At the DFT (PBEsol) level, the (11-20) surface of AgInGe2O6 (R-3) (10.4 Å film) shows an average nearest-neighbor distance ⟨dNN⟩ of 1.894 Å, a film thickness (nucleus to nucleus) of 10.09 Å and a shortest interatomic distance of 1.720 Å.
According to DFT (PBE), a (0 1 0) slab of NbTaAsP (Imm2) (film thickness 3.4 Å) has an average nearest-neighbor distance ⟨dNN⟩ of 2.458 Å, a film thickness (nucleus to nucleus) of 4.779 Å and a shortest interatomic distance of 2.416 Å.
According to DFT (PBEsol), the (010) surface of In2GaPAs2 (Imm2) (4.2 Å film) has an average nearest-neighbor distance ⟨dNN⟩ of 2.468 Å, a film thickness (nucleus to nucleus) of 3.615 Å and a shortest interatomic distance of 2.386 Å.
According to DFT (PBEsol), a (111)-oriented slab of CoSi2 (thickness ~9 Å, Cu replacing the outermost Si atoms) has an average nearest-neighbor distance ⟨dNN⟩ of 2.250 Å, a thickness d from the bottommost to the topmost atom of 7.537 Å and a nearest-neighbor distance between a substituted site and the rest of the film of 2.319 Å.
At the DFT (PBE) level, a (1 0 1) slab of CuO (P42/mmc) (film thickness 10.2 Å) shows an average nearest-neighbor distance ⟨dNN⟩ of 1.901 Å, a film thickness (nucleus to nucleus) of 8.743 Å and a shortest interatomic distance of 1.845 Å.
According to DFT (PBE), a (11-20) slab of CuPt-type AlInP2 (film thickness 10.1 Å) has an average nearest-neighbor distance ⟨dNN⟩ of 2.409 Å, a film thickness (nucleus to nucleus) of 8.793 Å and a shortest interatomic distance of 2.342 Å.
According to DFT (PBEsol), the (001) surface of TiO2 (Pnma) (9.0 Å film) has an average nearest-neighbor distance ⟨dNN⟩ of 1.840 Å, a film thickness (nucleus to nucleus) of 7.782 Å and a shortest interatomic distance of 1.785 Å.
According to DFT (PBE), a (11-20) slab of hexagonal close-packed Pt (film thickness 4.1 Å) has an average nearest-neighbor distance ⟨dNN⟩ of 2.614 Å, a film thickness (nucleus to nucleus) of 2.573 Å and a shortest interatomic distance of 2.573 Å.
According to DFT (PBE), the (11-20) surface of PtNiSi (P3m1) (5.8 Å film) has an average nearest-neighbor distance ⟨dNN⟩ of 2.316 Å, a film thickness (nucleus to nucleus) of 3.964 Å and a shortest interatomic distance of 2.253 Å.
According to PBE+D3(BJ), a nanosheet of In3TeSeS (Cm) (3-layer slab) has an average nearest-neighbor distance ⟨dNN⟩ of 2.645 Å, a thickness d from the bottommost to the topmost atom of 22.94 Å and a mean interlayer d-spacing of 8.522 Å.
At the DFT (PBE) level, a (11-20) slab of WVN2 (P-6m2) (film thickness 5.7 Å) shows an average nearest-neighbor distance ⟨dNN⟩ of 2.014 Å, a film thickness (nucleus to nucleus) of 4.038 Å and a shortest interatomic distance of 1.950 Å.
According to DFT (PBEsol), a (1 1 1) slab of SnMg3 (Pm-3m) (film thickness 7.7 Å) has an average nearest-neighbor distance ⟨dNN⟩ of 3.119 Å, a film thickness (nucleus to nucleus) of 5.199 Å and a shortest interatomic distance of 3.112 Å.
According to DFT (PBE), the (010) surface of TiSiO4 (Cmmm) (15.9 Å film) has an average nearest-neighbor distance ⟨dNN⟩ of 1.830 Å, a film thickness (nucleus to nucleus) of 15.13 Å and a shortest interatomic distance of 1.710 Å.
At the PBE+D3(BJ) level, Te2Se (C2) (remark: doubtful) shows an average nearest-neighbor distance ⟨dNN⟩ of 2.731 Å, a mean nearest-neighbour (NN) distance of tellurium for a coordination number of 2 of 2.821 Å and a mean nearest-neighbour (NN) distance of selenium for a coordination number of 2 of 2.731 Å.
At the DFT (PBE) level, the (100) surface of C54 TiSi2 (Fddd) (7.2 Å film) shows an average nearest-neighbor distance ⟨dNN⟩ of 2.461 Å, a film thickness (nucleus to nucleus) of 5.928 Å and a shortest interatomic distance of 2.397 Å.
At the DFT (PBEsol) level, a (0 1 0) slab of HfCaRb2Se4 (C2/m) (film thickness 10.1 Å) shows an average nearest-neighbor distance ⟨dNN⟩ of 2.801 Å, a film thickness (nucleus to nucleus) of 9.068 Å and a shortest interatomic distance of 2.473 Å.